DFT results

Formula & Space group & Functional & Energy of mixing from GaAl3As4 and GaAl3Sb4 in the Pmm2 structure [meV/atom] \\
\hline
GaAl3Sb2As2 & Pmm2 & MN15 & 35.63 \\